{"formula": "krypton–tantalum neutral-atom pair in isolation", "case": "lowest-energy spin-unrestricted solution found", "xc": "scalar-relativistic r²SCAN", "S² expectation value at an internuclear distance of 0.8 Å": 0.76, "S² expectation value at an internuclear distance of 0.9 Å": 0.76, "S² expectation value at an internuclear distance of 1 Å": 0.76, "S² expectation value at an internuclear distance of 1.1 Å": 0.75, "S² expectation value at an internuclear distance of 1.2 Å": 0.75, "S² expectation value at an internuclear distance of 1.3 Å": 0.75}
{"formula": "boron–iron neutral-atom pair in isolation", "case": "lowest-energy spin-unrestricted solution found", "xc": "scalar-relativistic r²SCAN", "S² expectation value at an internuclear distance of 0.35 Å": 0.75, "S² expectation value at an internuclear distance of 0.4 Å": 0.75, "S² expectation value at an internuclear distance of 0.45 Å": 0.75, "S² expectation value at an internuclear distance of 0.5 Å": 0.75, "S² expectation value at an internuclear distance of 0.6 Å": 0.75, "S² expectation value at an internuclear distance of 0.7 Å": 0.75}
{"formula": "hydrogen–cesium neutral-atom pair in isolation", "case": "lowest-energy spin-unrestricted solution found", "xc": "scalar-relativistic r²SCAN", "S² expectation value at an internuclear distance of 0.6 Å": 0.00, "S² expectation value at an internuclear distance of 0.7 Å": 0.00, "S² expectation value at an internuclear distance of 0.8 Å": 0.41, "S² expectation value at an internuclear distance of 0.9 Å": 2.00, "S² expectation value at an internuclear distance of 1 Å": 2.00, "S² expectation value at an internuclear distance of 1.1 Å": 2.00}
{"formula": "nickel–thallium neutral-atom pair in isolation", "case": "lowest-energy spin-unrestricted solution found", "xc": "scalar-relativistic r²SCAN", "S² expectation value at an internuclear distance of 1.4 Å": 0.76, "S² expectation value at an internuclear distance of 1.5 Å": 0.76, "S² expectation value at an internuclear distance of 1.6 Å": 0.76, "S² expectation value at an internuclear distance of 1.8 Å": 0.76, "S² expectation value at an internuclear distance of 2 Å": 0.77, "S² expectation value at an internuclear distance of 2.2 Å": 0.78}
{"formula": "silicon–krypton neutral-atom pair in isolation", "case": "lowest-energy spin-unrestricted solution found", "xc": "scalar-relativistic r²SCAN", "S² expectation value at an internuclear distance of 0.2 Å": 0.00, "S² expectation value at an internuclear distance of 0.25 Å": 6.01, "S² expectation value at an internuclear distance of 0.3 Å": 6.01, "S² expectation value at an internuclear distance of 0.35 Å": 6.01, "S² expectation value at an internuclear distance of 0.4 Å": 6.01, "S² expectation value at an internuclear distance of 0.45 Å": 6.01}
{"formula": "palladium–indium neutral-atom pair in isolation", "case": "lowest-energy spin-unrestricted solution found", "xc": "scalar-relativistic r²SCAN", "S² expectation value at an internuclear distance of 0.8 Å": 0.76, "S² expectation value at an internuclear distance of 0.9 Å": 3.76, "S² expectation value at an internuclear distance of 1 Å": 3.76, "S² expectation value at an internuclear distance of 1.1 Å": 3.76, "S² expectation value at an internuclear distance of 1.2 Å": 3.76, "S² expectation value at an internuclear distance of 1.3 Å": 0.77}
{"formula": "chlorine–gallium neutral-atom pair in isolation", "case": "lowest-energy spin-unrestricted solution found", "xc": "scalar-relativistic r²SCAN", "S² expectation value at an internuclear distance of 1.8 Å": 0.00, "S² expectation value at an internuclear distance of 2 Å": 0.00}
{"formula": "gallium–bismuth neutral-atom pair in isolation", "case": "lowest-energy spin-unrestricted solution found", "xc": "scalar-relativistic r²SCAN", "S² expectation value at an internuclear distance of 1.4 Å": 0.00, "S² expectation value at an internuclear distance of 1.5 Å": 0.00, "S² expectation value at an internuclear distance of 1.6 Å": 0.00, "S² expectation value at an internuclear distance of 1.8 Å": 0.00, "S² expectation value at an internuclear distance of 2 Å": 0.00, "S² expectation value at an internuclear distance of 2.2 Å": 2.01}
{"formula": "sulfur–krypton neutral-atom pair in isolation", "case": "lowest-energy spin-unrestricted solution found", "xc": "scalar-relativistic r²SCAN", "S² expectation value at an internuclear distance of 1.8 Å": 0.00, "S² expectation value at an internuclear distance of 2 Å": 0.00, "S² expectation value at an internuclear distance of 2.2 Å": 0.00, "S² expectation value at an internuclear distance of 2.4 Å": 2.01, "S² expectation value at an internuclear distance of 2.6 Å": 2.01, "S² expectation value at an internuclear distance of 2.8 Å": 2.01}
{"formula": "scandium–hafnium neutral-atom pair in isolation", "case": "lowest-energy spin-unrestricted solution found", "xc": "scalar-relativistic r²SCAN", "S² expectation value at an internuclear distance of 0.3 Å": 0.76, "S² expectation value at an internuclear distance of 0.35 Å": 0.83, "S² expectation value at an internuclear distance of 0.4 Å": 0.78, "S² expectation value at an internuclear distance of 0.45 Å": 0.77, "S² expectation value at an internuclear distance of 0.5 Å": 0.76, "S² expectation value at an internuclear distance of 0.6 Å": 0.76}
{"formula": "nitrogen–selenium neutral-atom pair in isolation", "case": "lowest-energy spin-unrestricted solution found", "xc": "scalar-relativistic r²SCAN", "S² expectation value at an internuclear distance of 0.4 Å": 3.75, "S² expectation value at an internuclear distance of 0.45 Å": 3.75, "S² expectation value at an internuclear distance of 0.5 Å": 3.75, "S² expectation value at an internuclear distance of 0.6 Å": 3.75, "S² expectation value at an internuclear distance of 0.7 Å": 3.75, "S² expectation value at an internuclear distance of 0.8 Å": 0.76}
{"formula": "indium–iridium neutral-atom pair in isolation", "case": "lowest-energy spin-unrestricted solution found", "xc": "scalar-relativistic r²SCAN", "S² expectation value at an internuclear distance of 0.9 Å": 0.00, "S² expectation value at an internuclear distance of 1 Å": 0.00, "S² expectation value at an internuclear distance of 1.1 Å": 0.00, "S² expectation value at an internuclear distance of 1.2 Å": 0.00, "S² expectation value at an internuclear distance of 1.3 Å": 0.00, "S² expectation value at an internuclear distance of 1.4 Å": 0.00}
{"formula": "phosphorus–copper neutral-atom pair in isolation", "case": "lowest-energy spin-unrestricted solution found", "xc": "scalar-relativistic r²SCAN", "S² expectation value at an internuclear distance of 1.8 Å": 2.01, "S² expectation value at an internuclear distance of 2 Å": 2.01}
{"formula": "magnesium–tungsten neutral-atom pair in isolation", "case": "lowest-energy spin-unrestricted solution found", "xc": "scalar-relativistic r²SCAN", "S² expectation value at an internuclear distance of 0.6 Å": 2.28, "S² expectation value at an internuclear distance of 0.7 Å": 2.17, "S² expectation value at an internuclear distance of 0.8 Å": 2.10, "S² expectation value at an internuclear distance of 0.9 Å": 2.01, "S² expectation value at an internuclear distance of 1 Å": 2.02, "S² expectation value at an internuclear distance of 1.1 Å": 2.11}
{"formula": "an isolated pair of neutral S and K atoms", "case": "lowest electronic state found, spin-unrestricted", "xc": "scalar-relativistic r²SCAN", "S² expectation value at an internuclear distance of 1.6 Å": 0.75, "S² expectation value at an internuclear distance of 1.8 Å": 0.76, "S² expectation value at an internuclear distance of 2 Å": 0.76, "S² expectation value at an internuclear distance of 2.2 Å": 0.76}
{"formula": "indium–mercury neutral-atom pair in isolation", "case": "lowest-energy spin-unrestricted solution found", "xc": "scalar-relativistic r²SCAN", "S² expectation value at an internuclear distance of 0.9 Å": 0.75, "S² expectation value at an internuclear distance of 1 Å": 0.76, "S² expectation value at an internuclear distance of 1.1 Å": 0.76, "S² expectation value at an internuclear distance of 1.2 Å": 3.76, "S² expectation value at an internuclear distance of 1.3 Å": 3.76, "S² expectation value at an internuclear distance of 1.4 Å": 3.76}
{"formula": "tin–cesium neutral-atom pair in isolation", "case": "lowest-energy spin-unrestricted solution found", "xc": "scalar-relativistic r²SCAN", "S² expectation value at an internuclear distance of 0.8 Å": 3.76, "S² expectation value at an internuclear distance of 0.9 Å": 3.76, "S² expectation value at an internuclear distance of 1 Å": 0.76, "S² expectation value at an internuclear distance of 1.1 Å": 0.76, "S² expectation value at an internuclear distance of 1.2 Å": 0.76, "S² expectation value at an internuclear distance of 1.3 Å": 0.76}
{"formula": "cobalt–tantalum neutral-atom pair in isolation", "case": "lowest-energy spin-unrestricted solution found", "xc": "scalar-relativistic r²SCAN", "S² expectation value at an internuclear distance of 1.3 Å": 2.01, "S² expectation value at an internuclear distance of 1.4 Å": 2.01, "S² expectation value at an internuclear distance of 1.5 Å": 2.02, "S² expectation value at an internuclear distance of 1.6 Å": 2.02, "S² expectation value at an internuclear distance of 1.8 Å": 2.03, "S² expectation value at an internuclear distance of 2 Å": 2.85}
{"formula": "niobium–tellurium neutral-atom pair in isolation", "case": "lowest-energy spin-unrestricted solution found", "xc": "scalar-relativistic r²SCAN", "S² expectation value at an internuclear distance of 0.8 Å": 0.75, "S² expectation value at an internuclear distance of 0.9 Å": 0.75, "S² expectation value at an internuclear distance of 1 Å": 0.75, "S² expectation value at an internuclear distance of 1.1 Å": 0.75, "S² expectation value at an internuclear distance of 1.2 Å": 0.75, "S² expectation value at an internuclear distance of 1.3 Å": 0.86}
{"formula": "gallium–strontium neutral-atom pair in isolation", "case": "lowest-energy spin-unrestricted solution found", "xc": "scalar-relativistic r²SCAN", "S² expectation value at an internuclear distance of 0.25 Å": 3.75, "S² expectation value at an internuclear distance of 0.3 Å": 0.75, "S² expectation value at an internuclear distance of 0.35 Å": 0.75, "S² expectation value at an internuclear distance of 0.4 Å": 0.75, "S² expectation value at an internuclear distance of 0.45 Å": 0.76, "S² expectation value at an internuclear distance of 0.5 Å": 0.76}
{"formula": "potassium–ruthenium neutral-atom pair in isolation", "case": "lowest-energy spin-unrestricted solution found", "xc": "scalar-relativistic r²SCAN", "S² expectation value at an internuclear distance of 2 Å": 1.06, "S² expectation value at an internuclear distance of 2.2 Å": 3.75, "S² expectation value at an internuclear distance of 2.4 Å": 3.82, "S² expectation value at an internuclear distance of 2.6 Å": 3.82}
{"formula": "an isolated pair of neutral Kr and Pb atoms", "case": "lowest electronic state found, spin-unrestricted", "xc": "scalar-relativistic r²SCAN", "S² expectation value at an internuclear distance of 2.4 Å": 2.01, "S² expectation value at an internuclear distance of 2.6 Å": 2.01, "S² expectation value at an internuclear distance of 2.8 Å": 2.01, "S² expectation value at an internuclear distance of 3 Å": 2.01, "S² expectation value at an internuclear distance of 3.25 Å": 2.01}
{"formula": "chlorine–tantalum neutral-atom pair in isolation", "case": "lowest-energy spin-unrestricted solution found", "xc": "scalar-relativistic r²SCAN", "S² expectation value at an internuclear distance of 0.7 Å": 2.00, "S² expectation value at an internuclear distance of 0.8 Å": 0.00, "S² expectation value at an internuclear distance of 0.9 Å": 0.00, "S² expectation value at an internuclear distance of 1 Å": 0.00, "S² expectation value at an internuclear distance of 1.1 Å": 2.01, "S² expectation value at an internuclear distance of 1.2 Å": 1.00}